scission of surface-bound CCC into surface-bound C2 and a carbon adatom on the Al/Ru termination of RuAl(110) by r2SCAN+rVV10//rev-vdW-DF2 (remark: the same calculation in rev-vdW-DF2 missed its lab check; the slab's lower magnetic state isn't used) → forward activation barrier from the adsorbed reactant 1.02 eV
O2 on mixed Cl/NH-terminated β-Si3N4(0001), 6.0 Cl and 6.0 NH per nm², associative (non-dissociative) adsorption at 0.67 nm⁻² by r2SCAN+rVV10 → total Bader charge summed over the adsorbate atoms, net of nuclear charge -0.01 e, vacuum-level change caused by the adsorbate -0.01 eV, size of the Hirshfeld-partitioned spin moment on the adsorbed species 1.99 Bohr magnetons
In diffusion along the coincidence interface of Rh(111) with O-terminated α-quartz SiO2(0001), matched at 13:4 surface cells, rotated by 13.9°, SiO2 strained by -1.5% and -1.5% by RPBE (remark: the same calculation in r2SCAN missed its lab check; an idealized interface; metastable, as the host can rebuild around the defect; may depend on the cell's width) → Ea along [-101], with any defect formation energy included 2.54 eV, Ea along [1-21], with any defect formation energy included 2.54 eV, activation energy difference relative to bulk diffusion, along the easiest direction -0.63 eV, lowest grain-boundary diffusion activation energy relative to bulk, including the segregation energy -2.08 eV
arsenic at the [1-10] tilt Σ3 (112) symmetric coincidence-site-lattice grain boundary in BCC Mo, one solute per 0.73 nm² of GB, occupying the Mo site that is most compressed by r2SCAN (remark: this method missed its lab check) → solute segregation energy, referenced to a substitutional site in bulk Mo (negative values favour segregation) -0.01 eV
a single Pt adatom at an A step (with a square microfacet) of Hf(0001) by r2SCAN+rVV10 (remark: this method missed its lab check on barriers; the program warned about an electronic state; the slab's magnetism may be an artefact) → upper-terrace diffusion barrier (hopping) 0.415 eV, interlayer hopping barrier Ea, upper step edge → lower terrace 1.366 eV, Eex for descent of the step (from the upper edge) 0.891 eV
Al(C2H5)3Cl on the Al/Cu-terminated (101) facet of the θ phase of CuAl2 by rev-vdW-DF2 → q_Bader(ads) -0.88 e, adsorption-induced work function shift Δφ for a surface area of 1.41 nm² per adsorbate 0.14 eV, maximum harmonic vibrational wavenumber of the adsorbate 2995 1/cm
bare α-Al2O3(1-102), ordered monolayer of the sulfonic acid C18H38O3S (R-SO3H → RSO3* + H*, R = octadecyl, H* on a surface anion) by optB88-vdW on rev-vdW-DF2 geometries (remark: not checked against measurements; a small difference, which magnifies errors) → differential reaction energy per molecule from 2.74 to 4.11 molecules/nm² (negative = favorable) -5.8 eV
amorphous In-Ga-Zn-O (In:Ga:Zn = 1:1:4), O atom (bonded to 1 In and 3 Zn; 3.34 Å from the defect) at an O vacancy with one H 4.2 Å away (charge -1; as H on metal; the missing O was bonded to 4 Zn; the metals nearest to the vacant site are Zn at 1.5 Å, Zn at 1.7 Å, In at 2.1 Å, Zn at 2.7 Å and Zn at 3.3 Å) by r2SCAN (remark: not checked against measurements; a learned potential made the glass; it may ionize in a larger cell; metals trap two of the electrons, and in HSE06 such forms are almost never as stable as charge +1; without the cell's charged background, about 0.2 eV higher per unit of positive charge; with the core hole its sign may differ) → ΔEB(O 1s, initial state) with respect to the pristine-film O average -0.27 eV, initial-state ΔBE(O 1s) vs. the same atom without the defect -0.06 eV
bare monoclinic HfO2(-111), C atom (bonded to 3 H and C; one of 2 alike) of intact adsorbed acetone, coverage 0.76 per nm² by HSE06 ΔSCF on r2SCAN+rVV10 geometries (remark: not checked against measurements; a bond of the surface opens) → C 1s chemical shift with respect to C bonded to 3 H and C in acetone vapor -1.64 eV
amorphous InGaZnO4 with a low mass density of 5.24 g cm⁻³, O atom (neighbours Ga at 1.80 Å (which has 4 O), Zn at 1.91 Å (2 O), In at 2.12 Å (5 O); 3.22 Å from the defect) at an O vacancy (charge 0; the missing O was bonded to 2 In, 1 Ga and 1 Zn; nearest metals Ga at 1.6 Å, Zn at 1.7 Å, In at 2.5 Å, In at 3.2 Å and Ga at 3.8 Å) by r2SCAN with a full core hole (remark: such values missed their lab check; a learned potential made the glass) → defect-induced shift of the same atom's O K-edge onset -0.50 eV, O K-edge XANES centroid shift (same atom, with defect minus without) 0.16 eV
B diffusion along the coincidence interface of Ru(0001) with Ta-terminated WC-type TaN(0001), matched at 16:13 surface cells, rotated by 13.9°, TaN strained by 2.2% and 2.2% by PBEsol (remark: the same calculation in r2SCAN missed its lab check; an idealized interface) → energy of substitutional B relative to the lowest-energy B configuration there 0.92 eV, energy of interstitial B above the most favourable B configuration there 0.00 eV
amorphous In-Ga-Zn-O (In:Ga:Zn = 1:1:2), In atom (bonded to 5 O; to 4 O without the defect; 3.84 Å from the defect) at interstitial H (charge -1; as a hydroxyl; nearest metals Zn at 2.5 Å, Zn at 2.5 Å, Zn at 2.7 Å, Ga at 2.8 Å and In at 3.1 Å) by HSE06 on r2SCAN geometries (remark: such values missed their lab check, which had only other elements; a learned potential made the glass; it may ionize in a larger cell; metals trap two of the electrons, and in HSE06 such forms are almost never as stable as charge +1; includes a lasting rearrangement of the glass) → ¹¹⁵In quadrupolar coupling constant C_Q -407 MHz
a-Ga-Zn-O (cation ratio Ga:Zn = 5:1), H atom (neighbours Zn at 1.74 Å (which has 4 O), Ga at 2.03 Å (3 O); nearest O at 2.48 and 2.61 Å; H at 1.82 Å) with the most spin in its sphere at an O vacancy holding two H (charge +1; as two H on metals; the missing O was bonded to 2 Ga and 1 Zn; nearest metals Ga at 1.8 Å, Ga at 2.2 Å, Zn at 2.3 Å, Ga at 2.9 Å and Ga at 3.2 Å) by r2SCAN (remark: a learned potential made the glass; the structure isn't a minimum in HSE06; this form is never the stable one in HSE06) → ¹H a_iso 953 MHz, principal ¹H hyperfine coupling constant of least magnitude 949 MHz, principal hyperfine parameter Aii of ¹H (second largest in magnitude) 953 MHz, principal value of A(¹H) with the largest magnitude 956 MHz
amorphous Ga-Zn oxide (Ga:Zn = 1:2), Zn atom (bonded to 4 O at 1.95 to 2.05 Å), defect-free, quenched sample 4 by HSE06 on r2SCAN geometries (remark: such values missed their lab check; a learned potential made the glass) → QCC C_Q for Zn-67 25.3 MHz
AlN, P incorporated on the Al sublattice (PAl), M_tot = 1 μ_B at q = +1, M_tot = 0 μ_B at q = 0, metastable state at q = +1 by r2SCAN (remark: one charge is never the lowest (negative U); such values missed their lab check) → emission FWHM at 0 K for hole capture in charge state 0 0.56 eV
CoH(PF3)4* dissociation to CoH(PF3)3* + PF3* on Si-precovered CoSi(100) (Co/Si termination, 15.4 Si adatoms nm⁻²), supercell area of 1.56 nm² by harmonic transition-state theory on optB88-vdW//rev-vdW-DF2 (remark: the same calculation in rev-vdW-DF2 missed its lab check on clean surfaces' barriers; the layer is metastable; a lower path, on which other bonds change too, may exist) → base-10 logarithm of the forward reaction rate constant in s⁻¹ at 200 °C -1.0, base-10 logarithm of the forward reaction rate constant in s⁻¹ at 300 °C 1.6, base-10 logarithm of the forward reaction rate constant in s⁻¹ at 400 °C 3.4, log10 of the reverse rate constant in s⁻¹ at 300 °C, per site at unit coverages -4.0, log10 of the reactive sticking coefficient at 300 °C -8.5
low-cristobalite SiO2(101) (single-silanol coverage: 4.9 nm⁻²), band of the symmetric Si-C stretch of CH3 bonded to Si (mixed with the symmetric Si-O stretch of O bonded to two Si; one mode per cell) at the reacting site before the step O-SiMe3* + ZrCl4 → O-ZrCl3* + SiMe3Cl (earlier: SiMe3(NMe2) binds at O-H and loses NMe2 as HNMe2), 1.6 nm² surface cell by r2SCAN+rVV10 (remark: less sure, as it couples to atoms that were held) → weight of the assigned motion in the band 72 %
baddeleyite (ZrO2), Mo incorporated on the Zr sublattice (MoZr), charge +1, spin 1/2, about C1 symmetry, nucleus: Zr with 7 O at 2.03 to 2.28 Å, 3.32 Å from the atom with the most spin by HSE06 (remark: hardly checked against measurements for such a metal; the isotropic part lacks core polarization) → anisotropic component (A∥ − A_iso)/2 of the ⁹¹Zr hyperfine tensor -0.61 MHz
BiSbTe3 in P2/m, interstitial H, an ordered alloy by HSE06 → r_min(H–Te), charge state q = +1 1.83 Å, r_min(H–Sb), charge state q = -1 1.73 Å
gaseous GeCl4, name: germanium tetrachloride by binary-encounter-Bethe (BEB) theory on G0W0 levels//ωB97X-D3(BJ) (remark: not checked against measurements) → total EI cross section (15 eV) 1.63 Å², total EI cross section (20 eV) 5.67 Å², total EI cross section (30 eV) 11.0 Å², total EI cross section (50 eV) 15.2 Å², total EI cross section (70 eV) 15.9 Å², total EI cross section (100 eV) 15.2 Å²
RhSi in Pnma, orthorhombic, S(i) diffusion, via kick-out of Si by S, along [100], the slowest diffusion direction by r2SCAN+rVV10 + harmonic transition-state theory on rescaled r2SCAN geometries and vibrations (remark: not checked against measurements; most of the impurity would be trapped at vacancies, so a measured diffusivity would be lower) → log10 of the diffusion coefficient in m²/s at 100 °C -25.1, log10 of the diffusion coefficient in m²/s at 400 °C -16.5, log10 of the diffusion coefficient in m²/s at 800 °C -12.6, Arrhenius activation energy Ea of diffusion at 400 °C 1.42 eV, log₁₀ of the diffusivity prefactor in m²/s at 400 °C -5.8
amorphous In-Ga-Zn-O (In:Ga:Zn = 10:1:1), O atom (neighbours In at 2.13 Å (which has 5 O), In at 2.20 Å (4 O), In at 2.23 Å (6 O), In at 2.36 Å (6 O); 3.44 Å from the defect) at an O vacancy holding one H (charge 0; as H on metal; the missing O was bonded to 4 In; nearest metals In at 1.9 Å, In at 2.0 Å, In at 2.5 Å, In at 2.9 Å and In at 4.1 Å) by LAK on r2SCAN geometries (remark: not checked against measurements; a learned potential made the glass; it may ionize in a larger cell; this form is never the stable one in HSE06) → isotropic component of the ¹⁷O hyperfine tensor -54.3 MHz, smallest-magnitude ¹⁷O A-tensor principal component -45.9 MHz, principal value of A(¹⁷O) with the second-largest magnitude -46.1 MHz, principal ¹⁷O hyperfine coupling constant of largest magnitude -70.9 MHz
N vacancy with added O near the HfO2/GaN(0001) interface, interface 1 (HfO2 on Ga-polar GaN(0001)), 1.5 Å into the GaN by r2SCAN (remark: one site in one model; shallow levels aren't counted) → thermodynamically stable charge state for all Fermi levels in the GaN gap 1 e
a-In-Ga-O (cation ratio In:Ga = 1:1), O atom (bonded to 1 In and 2 Ga; 3.96 Å from the defect) at an O vacancy (charge +2; the missing O was bonded to 3 In and 1 Ga; nearest metals In at 2.1 Å, Ga at 2.2 Å, In at 2.3 Å, In at 2.6 Å and Ga at 3.4 Å) by HSE06 on r2SCAN geometries (remark: such values missed their lab check; a learned potential made the glass) → ¹⁷O quadrupolar coupling constant C_Q -2.72 MHz
HCHO adsorbed on Rh(100) by detailed balance with unit sticking on r2SCAN+rVV10//rev-vdW-DF2 (remark: the same calculation in rev-vdW-DF2 missed its lab check on binding energies) → log10(k_des/s⁻¹) at 200 °C -2.1, log10(k_des/s⁻¹) at 300 °C 1.3, log10(k_des/s⁻¹) at 400 °C 3.6
step in which adsorbed WF6 and adsorbed H react to give adsorbed WF5 and adsorbed HF on W(110) by harmonic transition-state theory on RPBE//rev-vdW-DF2 (remark: only an estimate, as no saddle converged; further bonds break past the saddle) → log10 of the reverse rate constant in s⁻¹ at 300 °C, per site at unit coverages 6.8
amorphous In-Ga-Zn-O (In:Ga:Zn = 3:2:1), O atom (bonded to 1 In, 1 Ga and 2 Zn; 2.73 Å from the defect) at an O vacancy with one H 2.9 Å away (charge -1; as H on metal; the missing O was bonded to 1 In, 1 Ga and 2 Zn; the metals nearest to the vacant site are Ga at 1.7 Å, In at 1.9 Å, Zn at 2.2 Å, Zn at 2.3 Å and In at 3.6 Å) by r2SCAN (remark: such values missed their lab check; a learned potential made the glass; it may ionize in a larger cell; metals trap two of the electrons, and in HSE06 such forms are almost never as stable as charge +1) → ¹⁷O quadrupolar coupling constant C_Q -3.10 MHz, EFG asymmetry parameter η 0.45
surface decomposition of C2H6* to C2H5* + H* on the Si termination of Mo5Si3(110) by optB88-vdW//rev-vdW-DF2 (remark: not checked against measurements) → ΔE of reaction with adsorbates at infinite separation -0.23 eV
free-standing rutile (P42/mnm) SnO2(110) slab with 6 cation layers, unpassivated slab, 2×1 in-plane supercell, 2 Al in place of Sn and 1 missing O per 43 Å², dopants in the second cation plane by r2SCAN+rVV10 (remark: not checked against measurements) → mean CN_eff(Al) 4.9, average Al–ligand distance in the first coordination shell 1.887 Å, average net Bader charge per Al atom 2.51 e, closest Al···Al contact distance 3.25 Å, nearest oxygen vacancy–aluminum distance 2.35 Å, avg. bond-vector change (far from dopants) 0.01 Å
wurtzite BeO in P63mc, Pt on Be's site by r2SCAN (remark: this charge state isn't settled) → r_min(Pt–O), charge state q = +2 1.95 Å, off-centre displacement of the Pt atom at charge +2 0.22 Å, r_min(Pt–O), charge state q = 0 2.03 Å, off-centre displacement of the Pt atom at charge 0 0.19 Å
rock-salt PbSe in Fm-3m, interstitial Cu by r2SCAN+rVV10 with HSE06 band edges + a hydrogenic model with r2SCAN's band mass (remark: a lower state may be missing; spin-orbit coupling matters here, and is left out; less sure for a partly filled d or f shell; this method missed its lab check) → ε(1+/0) − Ev 0.72 eV, Ec − ε(1+/0) 0.00 eV
Si(100) 2×1 with both atoms of every dimer bearing one H, after 3.4 HF per nm² have adsorbed, reaction HF(g) → HF(surface, split or whole), 1.18 nm² supercell by rev-vdW-DF2//r2SCAN+rVV10 (remark: r2SCAN+rVV10 missed its lab check on metals; a rebuilt layer, which a real surface needn't reach) → mean reaction energy between 2.5 nm⁻² and this coverage -1.12 eV